We ran r2SCAN meta-GGA on an O atom (bonded to 1 In, 1 Ga and 1 Zn; 3.84 Å from the defect) at interstitial H (charge -1; as a hydroxyl; nearest metals In at 2.5 Å, In at 2.7 Å, Ga at 2.9 Å, In at 3.0 Å and Ga at 3.0 Å) in reduced-density amorphous InGaZnO4 (ρ = 5.53 g cm⁻³) (remark: not checked against measurements; a learned potential made the glass; it may ionize in a larger cell; metals trap two of the electrons, and in HSE06 such forms are almost never as stable as charge +1; without the cell's charged background, about 0.2 eV higher per unit of positive charge; with the core hole its sign may differ) and found that its initial-state O 1s core-level binding energy shift relative to the O average in the defect-free film is -0.20 eV and its O 1s BE shift (initial state only, same atom, defective minus pristine) is -0.09 eV.
When an O atom (bonded to 3 Ga; 3.34 Å from the defect) at an O vacancy (charge 0; the missing O was bonded to 1 In, 2 Ga and 1 Zn; nearest metals Ga at 1.6 Å, In at 1.7 Å, Ga at 2.5 Å, Zn at 2.6 Å and In at 3.8 Å) in amorphous In-Ga-Zn-O (In:Ga:Zn = 1:2:1) is calculated with r2SCAN meta-GGA (remark: not checked against measurements; a learned potential made the glass; with the core hole its sign may differ), the initial-state O 1s core-level binding energy shift relative to the O average in the defect-free film is -0.24 eV and the O 1s BE shift (initial state only, same atom, defective minus pristine) is -0.26 eV.
When an O atom (bonded to 1 In, 1 Ga and 2 Zn; 2.93 Å from the defect) at an O vacancy (charge +2; the missing O was bonded to 1 In, 2 Ga and 1 Zn; nearest metals Zn at 2.3 Å, In at 2.6 Å, Ga at 2.8 Å, Ga at 2.9 Å and Ga at 3.1 Å) in amorphous In-Ga-Zn-O (In:Ga:Zn = 1:3:6) is calculated with r2SCAN meta-GGA (remark: not checked against measurements; a learned potential made the glass; without the cell's charged background, about 0.2 eV higher per unit of positive charge; with the core hole its sign may differ), the initial-state O 1s core-level binding energy shift relative to the O average in the defect-free film is 0.87 eV and the O 1s BE shift (initial state only, same atom, defective minus pristine) is 0.12 eV.
We ran r2SCAN meta-GGA on an O atom (bonded to 2 In and 1 Ga; 3.73 Å from the defect) at an O vacancy (charge +2; the missing O was bonded to 1 In and 2 Ga; nearest metals Ga at 2.0 Å, Ga at 2.1 Å, In at 2.2 Å, Ga at 3.2 Å and In at 3.2 Å) in In-Ga-O in the amorphous phase (In:Ga at. ratio 3:1) (remark: not checked against measurements; a learned potential made the glass; without the cell's charged background, about 0.2 eV higher per unit of positive charge; with the core hole its sign may differ) and found that its initial-state O 1s core-level binding energy shift relative to the O average in the defect-free film is 0.01 eV and its O 1s BE shift (initial state only, same atom, defective minus pristine) is -0.08 eV.